Simulation summary

* ferroelectric orthorhombic HfO2, Ti-H pair (Ti_Hf–H_i), C1-symmetric defect with net charge +1: PBEsol at r2SCAN's lattice bond length H-O (at the defect) 0.998 Å, distance H···O (to the nearest acceptor that the defect's H faces) 1.748 Å